Simulation summary

DFT (r2SCAN) gives Ni3AuN in Cmmm an average QTAIM atomic volume of Ni of 9.8 Å^3, an average QTAIM atomic volume of Au of 18.5 Å^3 and an average QTAIM atomic volume of N of 7.8 Å^3.
DFT (r2SCAN) predicts that Pr2Co2Al in C2/c has an average QTAIM atomic volume of Pr of 21.9 Å^3, an average QTAIM atomic volume of Co of 20.6 Å^3 and an average QTAIM atomic volume of Al of 18.4 Å^3.
DFT (r2SCAN) predicts that SrMg2Au2In in P-3m1 has an average QTAIM atomic volume of Sr of 20.7 Å^3, an average QTAIM atomic volume of Mg of 7.4 Å^3, an average QTAIM atomic volume of Au of 39.6 Å^3 and an average QTAIM atomic volume of In of 25.9 Å^3.
DFT (r2SCAN) predicts that BaAu3Al4 in P4/mmm has an average QTAIM atomic volume of Ba of 25.4 Å^3, an average QTAIM atomic volume of Au of 35.5 Å^3 and an average QTAIM atomic volume of Al of 9.2 Å^3.